DFT (r2SCAN) run on MgInAl (space group P4/nmm), (100) surface, 9.3 Å film finished: WF = 4.0 eV
DFT (r2SCAN) run on BaPd5Ga2 (space group Immm), (100) surface, 9.9 Å film finished: WF = 3.5 eV
DFT (r2SCAN) run on WMo(100) surface (space group P4/nmm, no. 129), 11.1 Å thick finished: WF = 4.7 eV
DFT (r2SCAN) run on Cu8Sb (space group I4/mmm), (110) surface, 11.0 Å film finished: WF = 4.6 eV
DFT (PBEsol) run on TaNb2Ge2 (space group P4/mbm), (101) surface, 9.4 Å film finished: WF = 4.0 eV
DFT (PBEsol) run on CoPdNi2(11-20) surface (space group P3m1, no. 156), 5.1 Å thick finished: WF = 4.6 eV
hybrid DFT (HSE06) run on Ta2Nb(100) surface (space group I4/mmm, no. 139), 6.6 Å thick finished: WF = 3.9 eV
hybrid DFT (HSE06) run on Pt2AuAg3(0001) surface (space group P-3m1, no. 164), 14.1 Å thick finished: WF = 4.8 eV
AM05 run on BaZnAl2(11-20) surface (space group R-3m, no. 166), 8.6 Å thick finished: WF = 2.7 eV
mBEEF run on CoNi2Al2(001) surface (space group I4/mmm, no. 139), 14.4 Å thick finished: WF = 4.7 eV
DFT (PBEsol) run on Co2PtNi2, (110) film, about 7 Å thick (on the ordered crystal's own axes) finished: WF = 5.1 eV
DFT (LDA) run on AgAl5(10-10) surface (space group P-3m1, no. 164), 12.4 Å thick (remark: doubtful) finished: WF = 4.5 eV
r2SCAN+D3(BJ)-ATM run on Sr6Zn5Al(010) surface (space group Cmmm, no. 65), 16.2 Å thick finished: WF = 2.8 eV
hybrid DFT (HSE06) run on FeCoGa(100) surface (space group I4mm, no. 107), 4.3 Å thick (remark: doubtful) finished: WF = 3.7 eV
DFT (PBEsol) run on laurite (ruthenium disulfide), (110) slab, 5.9 Å thick finished: WF = 4.8 eV
DFT (PBEsol) run on ScTa2Ru(010) surface (space group Immm, no. 71), 4.5 Å thick finished: WF = 4.1 eV